First-principles data

Task: estimate the Boltzmann equation in r2SCAN result for Gd2MgO6Si (P21/c) (temperature: 300).
Answer: mean relative phonon linewidth at 300 K (BTE, r2SCAN) 1.93 % and Wigner coherence term as a fraction of the total lattice thermal conductivity at 300 K (r2SCAN, Boltzmann transport) 6.35 %

Task: estimate the Meep, on r2SCAN result for B2BiHf2 (P-6m2).
Answer: extinction ratio of the wire grid at 365 nm 28.9 dB and transmission of the wire grid at 365 nm 65 %